Computed values

formula	system	method	remark	E$_{des}$ of the etch product [eV]
($\bar{1}$11) HfF$_{4}$ surface	reaction Hf(CH3)3* + F* → Hf vacancy + HfF(CH3)3(g) at a top Hf atom (originally bonded to 6 F), lateral cell area of 1.78 nm²	rev-vdW-DF2//r²SCAN+rVV10	not checked against measurements	1.69
(100) AgCl surface	reaction Ag(HCOO)* → Ag vacancy + Ag(HCOO)(g) at a top Ag atom (originally bonded to 4 Cl), lateral cell area of 1.81 nm²	rev-vdW-DF2//r²SCAN+rVV10	not checked against measurements; the whole slab distorted, so it may not be the real surface	2.23
fluorinated ($\bar{1}$11) surface of monoclinic ZrO$_{2}$ with 18.0 F atoms per nm²	reaction ZrCl* + 3 F* → Zr vacancy + ZrF3Cl(g) at a top Zr atom (originally bonded to 6 F; already out on the surface, 6.4 Å from its lattice site), after surface restructuring, in a cell of 1.33 nm²	rev-vdW-DF2//r²SCAN+rVV10	not checked against measurements; the surface has many rebuilt forms, and lower ones may exist; the surface is metastable, as it has a lower form	1.98
FeF$_{3}$(01$\bar{1}$2) surface at its five-coordinated site	reaction Fe* + 3 F* → Fe vacancy + FeF3(g) at a top Fe atom (originally bonded to 5 F), lateral cell area of 1.33 nm²	r²SCAN+rVV10	not checked against measurements	4.95
ScF$_{3}$(100) surface at a six-coordinate site	reaction Sc(PMe3)* + 3 F* → Sc vacancy + ScF3(PMe3)(g) at a top Sc atom (originally bonded to 6 F), lateral cell area of 1.62 nm²	ωB97M-V//r²SCAN+rVV10	not checked against measurements; a state may be metastable; includes a rearrangement of the surface; the vacancy's form may be peculiar to r2SCAN+rVV10	4.49
(111) SrF$_{2}$ surface	reaction SrI2* → Sr vacancy + SrI2(g) at a top Sr atom (originally bonded to 7 F), lateral cell area of 1.29 nm²	rev-vdW-DF2//r²SCAN+rVV10	not checked against measurements; a state may be metastable	5.76
sixfold-coordinated site on the α-AlF$_{3}$ (01$\bar{1}$2) surface	reaction Al(Me2amd)* + 2 F* → Al vacancy + AlF2(Me2amd)(g) (Me2amd = N,N'-dimethylacetamidinate) at a top Al atom (originally bonded to 6 F), lateral cell area of 1.92 nm²	ωB97M-V//r²SCAN+rVV10	not checked against measurements	6.13
(110) NiF$_{2}$ surface	reaction Ni(PMe3)* + 2 F* → Ni vacancy + NiF2(PMe3)(g) at a top Ni atom (originally bonded to 5 F), lateral cell area of 1.20 nm²	r²SCAN+rVV10	not checked against measurements; a structure isn't fully relaxed; another spin state is close in energy	6.28
(0001) LaF$_{3}$ surface	reaction La(CF3COO)* + 2 F* → La vacancy + LaF2(CF3COO)(g) at a top La atom (originally bonded to 9 F), lateral cell area of 1.33 nm²	ωB97M-V//r²SCAN+rVV10	not checked against measurements	6.51
clean (0001)-oriented surface of La$_{2}$O$_{3}$ in the hexagonal phase	reaction La(CH3COO)3* + 3 H* (on O) → La vacancy holding 3 H + La(CH3COO)3(g) at a top La atom (originally bonded to 6 O), lateral cell area of 1.20 nm²	r²SCAN+rVV10	not checked against measurements; a state may be metastable	4.96
(111) CaF$_{2}$ surface	reaction Ca(PMe3)* + 2 F* → Ca vacancy + CaF2(PMe3)(g) at a top Ca atom (originally bonded to 7 F), lateral cell area of 1.52 nm²	rev-vdW-DF2//r²SCAN+rVV10	not checked against measurements	5.67
GaF$_{3}$(01$\bar{1}$2) surface at a six-coordinate site	reaction GaBr2* + F* → Ga vacancy + GaFBr2(g) at a top Ga atom (originally bonded to 6 F), lateral cell area of 2.01 nm²	HSE06-D3(BJ)//r²SCAN+rVV10	not checked against measurements; a state may be metastable	3.42
(110) CuCl surface	reaction Cu(PEt3)2* + Cl* → Cu vacancy + CuCl(PEt3)2(g) at a top Cu atom (originally bonded to 3 Cl), lateral cell area of 1.60 nm²	r²SCAN+rVV10	not checked against measurements; the whole slab distorted, so it may not be the real surface	2.44
pristine α-Al$_{2}$O$_{3}$(0001)	reaction AlCl3(THF)2* + 3 H* (on O) → Al vacancy holding 3 H + AlCl3(THF)2(g) at a top Al atom (originally bonded to 3 O), lateral cell area of 1.37 nm²	rev-vdW-DF2//r²SCAN+rVV10	not checked against measurements; a state may be metastable; crowded by its periodic images	2.60
bare rutile GeO2(110)	reaction Ge(HCOO)4* + 4 H* (on O) → Ge vacancy holding 4 H + Ge(HCOO)4(g) at a top Ge atom (originally bonded to 5 O), 1.43 nm² cell	RPBE//r²SCAN+rVV10	not checked against measurements; a state may be metastable; sensitive to the slab's thickness	-0.07
(10$\bar{1}$4) MgCl$_{2}$ surface	reaction Mg(dmae)* + Cl* → Mg vacancy + MgCl(dmae)(g) (dmae = 2-dimethylaminoethoxide) at a top Mg atom (originally bonded to 5 Cl), lateral cell area of 1.56 nm²	ωB97M-V//r²SCAN+rVV10	not checked against measurements	4.16
glassy ZrF$_{4}$	reaction Zr(OCH3)2* + 2 F* → Zr vacancy + ZrF2(OCH3)2(g) at a top Zr atom (originally bonded to 6 F), lateral cell area of 1.39 nm²	HSE06-D3(BJ)//r²SCAN+rVV10	not checked against measurements; one site of one small amorphous model	3.37
bare β-Ga2O3(010)	reaction GaCl3(CO)* + 3 H* (on O) → Ga vacancy holding 3 H + GaCl3(CO)(g) at a top Ga atom (originally bonded to 3 O), 1.37 nm² cell	r²SCAN+rVV10	not checked against measurements; a state may be metastable; the surface is metastable, as it has a lower form	3.23
(10$\bar{1}$4) MnCl$_{2}$ surface	reaction Mn(PEt3)* + 2 Cl* → Mn vacancy + MnCl2(PEt3)(g) at a top Mn atom (originally bonded to 5 Cl), lateral cell area of 1.58 nm²	HSE06-D3(BJ)//r²SCAN+rVV10	not checked against measurements	3.24
surface-fluorinated rutile-type SnO$_{2}$(110) with an areal F density of 9.3 nm⁻²	reaction Sn(tfac)4* → Sn vacancy + Sn(tfac)4(g) (tfac = trifluoroacetylacetonate) at a top Sn atom (originally bonded to 5 O and 1 F), lateral cell area of 1.29 nm²	r²SCAN+rVV10	not checked against measurements; a state may be metastable; crowded by its periodic images; sensitive to the slab's thickness; the last uptake includes an O atom's return to its site	2.49
(01$\bar{1}$2) InF$_{3}$ surface	reaction In(SCH3)3* → In vacancy + In(SCH3)3(g) at a top In atom (originally bonded to 6 F), lateral cell area of 1.17 nm²	ωB97M-V//r²SCAN+rVV10	not checked against measurements; a state may be metastable	3.65
(110) CuBr surface	reaction CuCl* → Cu vacancy + CuCl(g) at a top Cu atom (originally bonded to 3 Br), lateral cell area of 1.78 nm²	RPBE//r²SCAN+rVV10	not checked against measurements; the whole slab distorted, so it may not be the real surface	1.58
fluorine-terminated bixbyite-type Y$_{2}$O$_{3}$(111) with a F surface density of 3.1 nm⁻²	reaction Y(CO)* + 3 F* → Y vacancy + YF3(CO)(g) at a top Y atom (originally bonded to 3 O and 3 F), lateral cell area of 1.94 nm²	rev-vdW-DF2//r²SCAN+rVV10	not checked against measurements; a state may be metastable	7.50
(110) ZnF$_{2}$ surface	reaction Zn(THF)* + 2 F* → Zn vacancy + ZnF2(THF)(g) at a top Zn atom (originally bonded to 5 F), lateral cell area of 1.65 nm²	HSE06-D3(BJ)//r²SCAN+rVV10	not checked against measurements	4.13